Calculated properties

[LAK on r2SCAN geometries] indium zinc oxide (amorphous, 2 In per 1 Zn), O atom (neighbours In at 2.11 Å (which has 5 O), In at 2.15 Å (6 O), In at 2.26 Å (6 O); 2.81 Å from the defect) at an O vacancy with one H 2.5 Å away (charge -1; as H on metal; the missing O was bonded to 4 In; the metals nearest to the vacant site are In at 1.6 Å, In at 1.9 Å, In at 2.4 Å, In at 2.6 Å and Zn at 3.6 Å) (remark: such values missed their lab check; a learned potential made the glass; it may ionize in a larger cell; metals trap two of the electrons, and in HSE06 such forms are almost never as stable as charge +1): ¹⁷O quadrupole coupling constant (C_Q) = 2.79 MHz, ηQ = 0.24
[DD-r2SCAN] AlN, Zr_Al-Be_Al, lowest-energy structure taken separately for each charge (remark: its two charges lie on unlike sites or axes; not checked against measurements): charge-state transition level (+/0) referenced to the VBM = 0.97 eV, pressure coefficient of the energy separation from the VBM up to the (+1/0) level = -20 meV/GPa, d[EC − ε(+1/0)]/dP = 64 meV/GPa
[r2SCAN+rVV10] a single Si adatom on Pt(111) (remark: the program warned about an electronic state): nearest Pt neighbor distance in the transition-state geometry of the most favorable hop = 2.26 angstrom, adatom height at the transition state of the easiest hop, relative to the clean surface's outermost atom = 1.71 angstrom, Bader charge at the transition state of the lowest-barrier hop = 1.21 e, absolute Hirshfeld spin moment of the adatom at the saddle point of the easiest hop = 0.00 Bohr magnetons
[r2SCAN with semicore states] amorphous In-Zn oxide (In:Zn = 1:5), Zn atom (bonded to 4 O at 1.98 to 2.04 Å), defect-free, quenched sample 3 (remark: such values missed their lab check; a learned potential made the glass): ⁶⁷Zn quadrupolar coupling constant C_Q = 23.2 MHz
[RPBE//rev-vdW-DF2] surface reaction Al(N(CH₃)₃)_ads → Al_ads + N(CH₃)₃_ads on Al/Ru-terminated RuAl(110): forward barrier Ea,fwd, referenced to the adsorbed reactant = 0.92 eV
[rev-vdW-DF2//r2SCAN+rVV10] adsorbate-free bixbyite In₂O₃(111), etch step *In + *OH + HF(g) → *In-F + H2O(g) (HF turning OH into H2O; once the site has reacted with 1 HF), lateral cell size: 1.78 nm² (remark: not checked against measurements): pre-reaction adsorption energy (negative = favorable) = -1.02 eV, energy of reaction for infinitely separated reactants and products = -0.13 eV, E(adsorbed products) − E(separated reactants) = -0.40 eV, E_des of the gaseous product = 0.27 eV
[r2SCAN on HSE06 geometries] ordered Hf₀.₅Zr₀.₅O₂ in Pc, Ta_Hf-Al_Hf, polar orthorhombic phase, Hf and Zr in alternate (001) planes, charge -1, spin 1/2, about C1 symmetry, nucleus: Ta with 7 O at 1.97 to 2.34 Å, part of the defect and with the most spin: net spin within the atom's Voronoi cell = 0.646 electrons
[r2SCAN+rVV10] α-cristobalite SiO2(101) with 4.9 single silanols per nm², band of the Si-O stretch of OH bonded to Si (mixed with the bend of OH bonded to Si; motion of the slab's own bonds; 5 modes per cell) at the reacting site before the step O-H* + InMe3 → O-InMe2* + CH4, 1.6 nm² cell (remark: such values missed their lab check in r2SCAN+rVV10): harmonic freq. (intensity-weighted avg.) = 915 1/cm, ν̃_harm with H replaced by ²H = 873 1/cm
[r2SCAN] In-Ga-Zn oxide (amorphous, 2:3:1 metal atomic ratio), O atom (bonded to 2 In and 1 Ga; 3.02 Å from the defect) at an O vacancy (charge 0; the missing O was bonded to 3 In; nearest metals In at 1.4 Å, In at 2.1 Å, In at 2.2 Å, Ga at 3.1 Å and Zn at 3.3 Å) (remark: not checked against measurements; a learned potential made the glass; with the core hole its sign may differ): initial-state O 1s core-level binding energy shift relative to the O average in the defect-free film = 0.22 eV, initial-state oxygen 1s core-electron binding energy minus that of the same atom without the defect = 0.21 eV
[r2SCAN+rVV10] Ge(100)-(2×1) with 0.5 ML SH and 0.5 ML H (one of each on every dimer, SH all on one side of the row), band of the bend of SH bonded to Ge (2 modes per cell) at the reacting site after the step S-H* + Hf(NMe2)4 → S-Hf(NMe2)3* + HNMe2, slab model with a cell area of 1.3 nm² (remark: the product may have lower forms): harmonic freq. (intensity-weighted avg.) = 749 1/cm, ν̃_harm with H replaced by ²H = 543 1/cm
[HSE06 on r2SCAN geometries] InGaZnO₄ (amorphous, low density, 5.24 g/cm³), H atom (neighbours Ga at 1.62 Å (which has 3 O), Zn at 1.81 Å (3 O); nearest O at 2.68 and 2.83 Å) at an O vacancy holding one H (charge 0; as H on metal; the missing O was bonded to 2 Ga and 1 Zn; nearest metals Zn at 1.8 Å, Ga at 2.0 Å, Ga at 2.8 Å, Ga at 3.7 Å and Ga at 4.0 Å) (remark: a learned potential made the glass; this form is never the stable one in HSE06): local s spin magnetization inside the PAW sphere = 0.001 electrons
[HSE06 ΔSCF on r2SCAN+rVV10 geometries] clean MgO(100) surface, C atom (in a molecule with no bond to the surface; bonded to 3 H and Si; one of 6 alike) of intact adsorbed SiMe3(NHSiMe3), surface coverage 0.71 nm⁻² (remark: its lab check passed, but had no case like this): EB(C 1s) (adsorbate-free surface E_vac = 0, calibrated to one experimental line) = 288.84 eV